Calculated properties

| Compound | Space group | Case | Theory | Calculated least direct gap [eV] |
|---|---|---|---|---|
| Cd12Ge17B8O58 | P-4 | on the r2SCAN structure | HSE06 with spin-orbit coupling | 4.00 |